PBEsol at r2SCAN's lattice run on wurtzite AlN in P63mc, Be on Al's site next to Sc on Al's site, charge 0, C1 symmetry finished: average distance between the defect Be atom and 3 neighboring N atoms = 1.710 Å